DFT results

Within r2SCAN, a single titanium impurity atom in L10 MnPt (remark: it replaces Mn; with a chemical potential of -1.23 eV for the replaced atom) is found to have a heat of solution from its element of -1.52 eV.
Dilute substitutional oxygen on the nitrogen site (ON) in cubic Zr$_{4}$BN$_{3}$ in Pm$\bar{3}$m, No. 221 was studied in r2SCAN (remark: with a chemical potential of -3.56 eV for the replaced atom), where its heat of solution from its element equals -5.30 eV.